First-principles data

| Compound | Symmetry | Case | Functional | Remark | Result | measured |
|---|---|---|---|---|---|---|
| KSrRhH6 | F-43m, #216 | +3% equibiaxial strain in (110) | r2SCAN | - | energy relative to the unstrained cell 4.848 meV/atom; mean in-plane stress, positive in tension 1.938 GPa | - |
| Mo3S4Se2 | Cm | - | r2SCAN+rVV10 | - | volume 20 Å³/atom | - |
| Bi6O8S | R-3 | - | SevenNet-0 (machine-learned potential) | - | formation energy -1.2 eV/atom | - |
| gupeiite (Fe3Si) | - | - | AM05 | - | density of states within about 0.2 eV of the Fermi level 0.867 states/eV per atom; mean Fermi velocity 2.266 10⁵ m/s; spin polarisation near the Fermi level 2.81 %; largest spin moment on one atom 2.460 μB | ordered moment = 2.15 μB (Cu2MnAl type, for Fe, Fe II site) |
| Zn5Pb | R32, #155 | keeping the Ni5Pb lattice | SevenNet-0 (machine-learned potential) | without LO-TO splitting | highest zone-center phonon frequency 307 cm-1 | - |
| Ag2InAlSe4 | I-4, #82 | - | rSCAN | doubtful: it includes the strain energy of another functional's geometry | formation energy -0.6 eV/atom | - |
| LaIrH6 | R-3m | -1.2% biaxial strain in the (11-20) plane | r2SCAN+D3(BJ) | - | lowest optical phonon at the zone centre (negative if imaginary) 78.88 cm⁻¹; mean electronic relative permittivity 6.319; long-wavelength refractive index (mean over directions) 2.514 | - |
| PbTa2O6 | P4/mmm, #123 | uniaxial [001] strain of +2.25%, laterally clamped | r2SCAN+rVV10 | - | computed smallest direct gap 2.969 eV | - |
| Mg2SeTe | P3m1, #156 | - | PBE0 | - | computed band gap 3.3 eV | - |
| KTlGeCl6 | F-43m, #216 | - | HSE06 | - | formation energy -1.2 eV/atom | - |
| Ni3Zn3Si | R-3m, #166 | - | PBEsol | - | formation energy -0.3 eV/atom | - |
| La2Se3 | P21/m | - | PBEsol | without LO-TO splitting | highest zone-center phonon frequency 186 cm-1 | - |
| ZrTe | P-6m2, #187 | ε_[11-20] = -0.75%, uniaxial | OFR2 | - | density of states within about 0.2 eV of the Fermi level 0.151 states/eV per atom; mean Fermi velocity 2.668 10⁵ m/s; energy relative to the unstrained cell 0.386 meV/atom; uniaxial stress, positive in tension -0.742 GPa | - |
| V2O5 | P-1, #2 | ε_[100] = -1%, uniaxial | rVV10 | - | lowest optical phonon at the zone centre (negative if imaginary) 74.75 cm⁻¹ | - |
| In2Te2BrI | Cm, #8 | - | SCAN+rVV10 | - | volume 37 Å³/atom | - |
| CaBi2O4 | C2/m | - | SevenNet-0 (machine-learned potential) | - | formation energy -1.8 eV/atom | - |
| Ag2CdSiS4 | Pmn21, #31 | - | PET-OMat-S (machine-learned potential) | - | bulk modulus 54 GPa | - |
| SrCa4CdSe6 | C2/m, #12 | -3.6% equibiaxial strain in (010) | mBEEF | - | energy relative to the unstrained cell 24.15 meV/atom; mean in-plane stress, positive in tension -4.098 GPa | - |
| Ga2AlN3 | I-4m2 | -0.8% uniaxial strain along [110] | PET-OMAD-S (machine-learned potential) | - | mean lattice thermal conductivity at 300 K 103.5 W/(m K); lattice thermal conductivity across the c axis at 300 K 115.5 W/(m K); mean lattice thermal conductivity at 300 K with a single isotope of each element 112.2 W/(m K) | - |
| ScTiZn | P4/nmm | - | r2SCAN | - | phonon-limited resistivity at 300 K 54 μΩ cm | - |
| Be2Al2Si2P3N3 | P1 | - | evGW0@r2SCAN | - | computed band gap 2.0 eV | - |
| Mo2PtB2 | Immm | - | r2SCAN+SOC | - | density of states within about 0.2 eV of the Fermi level 0.411 states/eV per atom | - |
| LaPbSOCl | Pm, #6 | - | r2SCAN | - | formation energy -2.1 eV/atom | - |
| Mg6Cu2Pd | P-3m1, #164 | - | MACE-MPA-0 (machine-learned potential) | - | volume 18 Å³/atom | - |